optB86b-vdW predicts that the point defect Bi<sub>Te</sub> (next to 4 Cd) in Mg<sub>3</sub>Cd<sub>3</sub>Se<sub>4</sub>Te<sub>2</sub> (P3m1) (1 out of 8) (remark: doubtful: the moment doesn't fit the electron count, so bands are partly filled on this k-mesh) has a theoretical gap between filled and empty levels of 0.000 eV.

DFT-PBEsol gives the point defect C<sub>N</sub> (6-fold site) in Ca<sub>3</sub>NbN<sub>3</sub> (Cmcm) (1 out of 12) a theoretical gap between filled and empty levels of 0.000 eV.

TPSS gives the point defect Sn<sub>Ge</sub> (site 1 of 2) in SrGe<sub>2</sub> (R-3m) (1 out of 16) a theoretical gap between filled and empty levels of 0.000 eV.

DFT (LDA) gives the neutral point defect P<sub>As</sub> in In<sub>4</sub>P<sub>3</sub>As (P3m1) (supercell size: 32 atoms) a theoretical gap between filled and empty levels of 0.108 eV.

hybrid DFT (HSE06) predicts that V substituting for Pt in ZrPtS3Te (P3m1) (1 in 4) has a theoretical gap between filled and empty levels of 0.000 eV, a net spin moment of the cell of 1 μB and a largest spin moment on one atom of 1.738 μB.

HSE06+D3(BJ) predicts that the neutral point defect V<sub>Mg</sub> in MgSn<sub>2</sub>O<sub>3</sub> (Pmmn) (supercell size: 24 atoms) has a theoretical gap between filled and empty levels of 0.000 eV.

WC predicts that CdIn<sub>4</sub>As<sub>4</sub>Se (R3m) has a theoretical gap between filled and empty levels of 0.000 eV.

rVV10 predicts that the point defect Cd<sub>Ga</sub> (site 3 of 8) in Ga<sub>8</sub>Te<sub>4</sub>Se<sub>3</sub>S (P1) (1 out of 16) (remark: doubtful: the moment doesn't fit the electron count, so bands are partly filled on this k-mesh) has a theoretical gap between filled and empty levels of 0.000 eV.

optPBE-vdW predicts that O substituting for P in ZnSnPSb (I212121) (1 in 8) has a theoretical gap between filled and empty levels of 0.000 eV.

HSE06+D3(BJ) predicts that a neutral Te-on-Sb antisite (site 4 of 5) in BiSb5Se2Te7 (P3m1) (45-atom cell) has a theoretical gap between filled and empty levels of 0.000 eV.

AM05 gives the neutral point defect Sc<sub>Mn</sub> in ScMnAlS<sub>4</sub> (Imma) (supercell size: 28 atoms) (remark: doubtful: the moment doesn't fit the electron count, so bands are partly filled on this k-mesh) a theoretical gap between filled and empty levels of 0.000 eV.

DFT (r2SCAN) gives a neutral Ga vacancy (site 4 of 6) in Ga6PSb5 (P3m1) (36-atom cell) a theoretical gap between filled and empty levels of 0.000 eV.